Calculated properties

monoclinic CaPbS₃Sn₂Te [C2/m] | MACE-MPA-0 (machine-learned potential) (remark: doubtful: the cell and its end members may not have kept one structure) | mixing energy relative to CaPbSn₂Te₄ and CaPbSn₂S₄ in the Imma structure 68.21 meV per atom
monoclinic CaPbSSn₂Te₃ [C2/m] | PBEsol (remark: doubtful: the cell and its end members may not have kept one structure) | mixing energy relative to CaPbSn₂Te₄ and CaPbSn₂S₄ in the Imma structure 62.64 meV per atom